compound, space group, case, method, static εr, expt.
rock-salt rubidium bromide, -, "under biaxial strain of +3% in the (110) plane, other dimensions fixed", DFT (PBEsol), 6, unstrained RbBr (Fm-3m): static permittivity 4.86 (298 K)
ordered Mg0.5Zn0.5Se, "P3m1, no. 156", -, PBEsol+U, 9, -
rock-salt sodium iodide, -, -, DFT (PBEsol), 7, static permittivity 7.28 (298 K)
Li2PtF6 (lithium hexafluoroplatinate(IV)), "P42/mnm, no. 136", +1% biaxial strain parallel to (001), DFT (PBEsol), 6, -